Pt2PdTeSe5 in Cm was studied in rVV10, where its theoretical band gap equals 0.0 eV.